Computed values

compound & case & method & remark & elastic constant C$_{11}$ [GPa] & elastic constant C$_{22}$ [GPa] & elastic constant C$_{33}$ [GPa] & elastic constant C$_{23}$ [GPa] & elastic constant C$_{13}$ [GPa] & elastic constant C$_{12}$ [GPa] \\
\hline
Pca2_1 HfO$_2$:Sr with 3.12% Sr on the cation sublattice and 1.56% compensating plus 3.12% uncompensated V_O on the O sublattice & stress-free, one quasi-random Hf31SrO61 cell, single domain, axis 1 the long one and 3 along the polarization as counted from fluorite & LDA & not checked against measurements & 390 & 375 & 363 & 130 & 130 & 160 \\
Hf$_{0.5}$Zr$_{0.5}$O$_2$ in the polar orthorhombic Pca2_1 structure with Ga replacing 3.12% and Sc replacing 3.12% of the cations, charge-balanced by vacancies on 1.56% of the O sites & stress-free, one quasi-random Hf15Zr15GaScO63 cell, single domain, axis 1 the long one and 3 along the polarization as counted from fluorite & PBEsol & not checked against measurements & 353 & 377 & 377 & 128 & 111 & 142 \\